Compound; System; Method; Remark; Δγ_GB (specific resistance change from the clean GB) [fΩ m²]; ASR (area-specific resistance) [fΩ m²]; Mean grain-boundary reflection probability for electrons from the (12 -10 -2 3) grain [%]; Mean grain-boundary reflection probability for electrons from the (-4 -6 10 13) grain [%]; Landauer G/A [×10¹⁵ S/m²]
interstitial C at the asymmetric 53° GB in hexagonal close-packed Ru with boundary planes (12 -10 -2 3)/(-4 -6 10 13); site ranked 117 of 123 by stability with a machine-learned interatomic potential (1 = most stable), 0.77 solute atoms/nm²; PBEsol + Landauer transport; the same calculation in r2SCAN missed its lab check on pure metals' clean boundaries; 0.016; 0.803; 52.3; 59.5; 0.6960